Computed values

At the r2SCAN+rVV10 level, a tin dopant on a titanium site (Sn_Ti) in TiPdTe4 (P-3m1, #164) (1 in every 4 substituted) shows a D(E) averaged from about 0.4 eV below to about 0.4 eV above E_F of 0.385 states/eV per atom.
At the r2SCAN+rVV10 level, TaMo23Ir8 (I-4m2, #119) shows a D(E) averaged from about 0.4 eV below to about 0.4 eV above E_F of 1.004 states/eV per atom.
According to MS1, a (001)-oriented TiNiAs surface (Pnma, #62) (10.6 Å thick film) has a D(E) averaged from about 0.2 eV below to about 0.2 eV above E_F of 0.894 states/eV per atom.
At the PBEsol level, a (100)-oriented La5P4S surface (I4/mmm, #139) (8.4 Å thick film) shows a WF of 2.78 eV.
At the BEEF-vdW level, CaCu3O4 (Cmmm, #65) (remark: doubtful: the moment doesn't fit the electron count, so bands are partly filled on this k-mesh) shows a largest local magnetic moment (spin contribution) of 0.344 μB.
According to B3LYP, a neutral vacant silicon site (Va_Si) in GeSiO4 (P-42_1m, #113) (simulation box of 24 atoms) (remark: doubtful: the moment doesn't fit the electron count, so bands are partly filled on this k-mesh) has a calculated largest E_g near the Fermi energy of 3.561 eV, a calculated energy gap between occupied and unoccupied states of 0.000 eV, a total magnetic moment per cell of 3.75 μB and a largest local magnetic moment (spin contribution) of 0.566 μB.
At the WC level, a (311)-oriented Au3Cu surface (Pm-3m, #221) (3.6 Å thick film) (remark: doubtful) shows a D(E) averaged from about 0.2 eV below to about 0.2 eV above E_F of 0.274 states/eV per atom.
At the r2SCAN level, a neutral vacant oxygen site (Va_O) (site 2 of 2) in Mg2PbMnO6 (R3, #146) (simulation box of 40 atoms) shows a mean radial displacement of the defect's first coordination shell (positive outward) of -0.015 Å and a largest atomic shift in the host crystal of 0.546 Å.